Task: estimate the HSE12 result for orthorhombic SbInO₃ [Pnma].
Answer: mean electron effective mass 0.66 m_e

Task: estimate the vdW-DF2 result for wurtzite indium nitride [P6₃mc] (-2.4% uniaxial strain along [11-20]).
Answer: lowest optical phonon at the zone centre (negative if imaginary) 81.28 cm⁻¹

Q: What does PET-OMat-S (machine-learned potential) give for rhombohedral PdMgO₃ [R3̄]?
A: The elastic constant C44 is 77.51 GPa, the Poisson's ratio (Hill average) is 0.294, the longitudinal speed of sound in a polycrystal is 6.762 km/s, the transverse speed of sound in a polycrystal is 3.655 km/s and the elastic Debye temperature is 548.6 K.

Task: estimate the HSE06 hybrid DFT result for orthorhombic AuPtMo₂ [Cmmm] (on the lattice of Nb2PtAu).
Answer: calculated band gap 0.0 eV

Q: What does DFT (PBEsol) give for monoclinic Si₂S₃O [C2]?
A: The static dielectric constant is 7.

Q: What does DFT (PBEsol) give for orthorhombic HfSc₂N [Immm]?
A: The formation energy is -1.0 eV/atom.

Task: estimate the r2SCAN meta-GGA result for monoclinic strontium orthogermanate [P2₁/m].
Answer: lowest optical phonon at the zone centre (negative if imaginary) -33.21 cm⁻¹, mean electronic relative permittivity 3.076 and long-wavelength refractive index (mean over directions) 1.754

Q: What does HSE06 hybrid DFT give for monoclinic Sn₂Ge₇Si [Cm]?
A: The volume is 25 Å³/atom.

Q: What does DFT (PBEsol) give for cubic FeBaO₃ [Pm3̄m] (-0.75% biaxial strain in the (001) plane)?
A: The lowest optical phonon at the zone centre (negative if imaginary) is 168.8 cm⁻¹.

Task: estimate the r2SCAN+D4 result for tetragonal beryllium telluride [P4₂/mnm] (-2% uniaxial strain along [110]).
Answer: volume 23 Å³/atom

Q: What does DFT (PBEsol) give for tetragonal Ni₃Sc₅ [P4/mmm]?
A: The density of states within about 0.2 eV of the Fermi level is 1.044 states/eV per atom.

Task: estimate the MACE-MPA-0 (machine-learned potential) result for triclinic V₅NbHf₂S₁₂ [P1] (+3.6% biaxial strain in the (001) plane) (remark: without LO-TO splitting).
Answer: highest zone-center phonon frequency 379 cm-1

Q: What does r2SCAN+rVV10 give for cubic Ni₄RhTa [F4̄3m] (+1.5% biaxial strain in the (001) plane, other dimensions held)?
A: The calculated band gap is 0.0 eV.

Task: estimate the rMS-RPBEl result for triclinic Al₄SeS₃Cl₄ [P1] (remark: doubtful: it includes the strain energy of another functional's geometry).
Answer: energy of mixing from AlSCl and AlSeCl in the C2/m structure 1.077 meV/atom

Task: estimate the DFT (PBEsol) result for trigonal CuNiP₂ [P3̄m1].
Answer: density of states within about 0.2 eV of the Fermi level 0.338 states/eV per atom, mean Fermi velocity 6.665 10⁵ m/s, shear modulus (Hill average) 43.83 GPa, Young's modulus (Hill average) 119.9 GPa, elastic constant C11 221.6 GPa and elastic constant C12 155.9 GPa

Q: What does DFT (PBEsol) give for Na2LiI3Br6 [C2/m]?
A: The density is 3.665 g/cm³, the mean distance to the nearest neighbour is 2.754 Å, the lattice constant a is 7.632 Å, the lattice constant b is 13.36 Å, the lattice constant c is 8.559 Å and the β of the conventional cell is 108.5 °.

Q: What does DFT (PBEsol) give for trigonal Ni₉SnMn₂ [P3̄m1]?
A: The density of states within about 0.4 eV of the Fermi level is 1.053 states/eV per atom, the spin polarisation near the Fermi level is 7.28 %, the shear modulus (Hill average) is 92.51 GPa, the Young's modulus (Hill average) is 240.2 GPa, the elastic constant C11 is 346.3 GPa and the elastic constant C12 is 138.2 GPa.

Q: What does HSE06 hybrid DFT give for CaZr2SO8 [Cmmm]?
A: The calculated smallest direct gap is 3.798 eV.

Q: What does HSE06 hybrid DFT give for triclinic PbSnBe₂PAs₃ [P1]?
A: The formation energy is -0.2 eV/atom.

Task: estimate the r2SCAN meta-GGA result for tetragonal Ni₂FeMn₃ [P4/mmm].
Answer: lattice constant a 2.859 Å, lattice constant c 9.301 Å, density 7.382 g/cm³, mean distance to the nearest neighbour 2.531 Å, shortest distance from Ni to its first shell of neighbours 2.509 Å and longest distance from Ni to its first shell of neighbours 3.165 Å

Q: What does r2SCAN meta-GGA give for LuZrPSe [R3m] (on the lattice of ScZrPSe)?
A: The density of states within about 0.2 eV of the Fermi level is 0.269 states/eV per atom, the mean Fermi velocity is 3.568 10⁵ m/s, the Drude plasma energy (mean over directions) is 2.344 eV, the Drude plasma energy (in the basal plane) is 2.639 eV, the Drude plasma energy (along c) is 1.597 eV and the resistivity times mean free path, ρλ (mean over directions) is 41.64 10⁻¹⁶ Ω m².

Q: What does r2SCAN meta-GGA give for Mg2AgInSe4 [I-42m] (at 3 GPa)?
A: The calculated band gap is 1.9 eV.

Q: What does r2SCAN meta-GGA give for orthorhombic MgAgLa₂ [Amm2]?
A: The bulk modulus is 34 GPa.

Q: What does r2SCAN meta-GGA give for orthorhombic AlGaAg₂O₄ [Pmma] (remark: without LO-TO splitting)?
A: The highest zone-center phonon frequency is 732 cm-1.

Task: estimate the PET-OMat-S (machine-learned potential) result for cubic TaLi₃Te₄ [P4̄3m] (remark: without LO-TO splitting).
Answer: highest zone-center phonon frequency 330 cm-1

Task: estimate the AM05 result for orthorhombic AlZn₂LiLa [Imm2] (on the lattice of LaPdZn2Al).
Answer: density of states within about 0.2 eV of the Fermi level 0.880 states/eV per atom

Task: estimate the DFT (PBEsol) result for tetragonal RhRuSrSi₂ [I4̄m2] (remark: without LO-TO splitting).
Answer: highest zone-center phonon frequency 381 cm-1

Q: What does DFT (PBEsol) give for TaAu [Cmme]?
A: The transverse speed of sound in a polycrystal is 1.276 km/s and the elastic Debye temperature is 167.2 K.

Task: estimate the PET-OMAD-S (machine-learned potential) result for titanium dioxide-B (+1.5% uniaxial strain along [001]).
Answer: energy relative to the unstrained cell 1.584 meV/atom and uniaxial stress, positive in tension 2.879 GPa

Q: What does PET-OMat-S (machine-learned potential) give for MoFe4 [Fmmm]?
A: The volume is 12 Å³/atom.

Q: What does SevenNet-l3i5 (machine-learned potential) give for orthorhombic Ba₄SeTe₃ [Cmmm]?
A: The lowest optical phonon at the zone centre (negative if imaginary) is 27.95 cm⁻¹.

Task: estimate the DFT (PBEsol) result for tetragonal TiCs₂Br₄Cl₂ [I4/mmm].
Answer: bulk modulus 11 GPa